Computed values

## CInTi$_2$ [P6$_3$/mmc], neutral Ti on the In site, supercell size: 32 atoms, reference: pure elements
PBE results
formation energy: 1.28 eV

## AsB$_6$Ga [C2], neutral B vacancy (site 3 of 12), supercell size: 32 atoms, reference: pure elements
SevenNet-0 (machine-learned potential) results
formation energy: 2.22 eV

## CuSn$_3$Zr$_5$ [P6$_3$/mcm], neutral interstitial Cu, supercell size: 36 atoms, reference: pure elements
LDA results
remark: doubtful: it includes the strain energy of another functional's geometry
formation energy: 1.42 eV

## AlGa$_2$In$_2$P$_5$ [Cm], neutral P vacancy (site 4 of 5), supercell size: 30 atoms, reference: pure elements
LDA results
remark: doubtful: it includes the strain energy of another functional's geometry
formation energy: 2.42 eV

## S$_3$Se$_2$Zn$_5$ [Cm], neutral S vacancy (site 3 of 3), supercell size: 30 atoms, reference: pure elements
PET-OMat-S (machine-learned potential) results
formation energy: 3.62 eV

## CIn$_2$O [R3m], neutral C vacancy, supercell size: 28 atoms, reference: pure elements
MACE-MPA-0 (machine-learned potential) results
formation energy: -1.79 eV

## Al$_6$Ga [C2/m], neutral Ga vacancy, in the aluminum-rich limit, using a cell of 35 atoms
PBE results
remark: doubtful: it includes the strain energy of another functional's geometry
formation energy: 0.38 eV

## CdPbSeTe [R3m], neutral Te on the Cd site, supercell size: 28 atoms, reference: pure elements
LDA results
formation energy: 1.63 eV